Simulation summary

1. a-HfO2 with a surface OH coverage of 6.7 per nm², Mo(C6H6)2 adsorbed, simulation cell cross-section 1.19 nm²: r2SCAN+rVV10 (remark: one patch of a glass that a learned potential made) minimum H(molecule)–Hf(surface) distance 2.94 Å, net Bader charge of the adsorbed molecule 0.03 e